First-principles data

Q: What does PET-OMAD-S (machine-learned potential) give for Ga4P2AsSb in Cm?
A: The ΔH<sub>f</sub> is -0.27 eV/atom.

Q: What does r²SCAN give for Sc<sub>2</sub>ZrAs<sub>2</sub>SeS in #25 (2/2 superlattice) (remark: doubtful: it includes the strain energy of another functional's geometry)?
A: The ΔH<sub>f</sub> is -1.52 eV/atom.

Q: What does GGA-PBEsol give for Be2Fe2CoNiSi2 in P-4m2 (1 + 1 superlattice)?
A: The ΔH<sub>f</sub> is -0.60 eV/atom.

Task: estimate the SevenNet-0+D3(BJ) (machine-learned potential) result for magnesium mercury telluride (MgHgTe<sub>2</sub>) in #156.
Answer: ΔH<sub>f</sub> -0.45 eV/atom